Calculated properties

formula & system & method & remark & binding energy of the Rh 3d5/2 photoemission line (zero at the Fermi level, calibrated using one measured line) [eV] & E$_{B}$(Rh 3d5/2) − E$_{B}$(substrate Rh 3d5/2) [eV] \\
\hline
pristine Rh(111) & surface Rh atom (bonded to 9 Rh, and to C and Ru of the adsorbate; 0.3 Å above the adsorbate-free surface's top heavy atom) beside intact adsorbed RuCp2, adsorbate coverage of 1.01 per nm² & PBEsol ΔSCF on r2SCAN+rVV10 geometries & its lab check passed, but had no case like this; partly dissociated, with a bond stretched by over 18%; at best metastable, as a reacted form is lower & 306.97 & -0.25 \\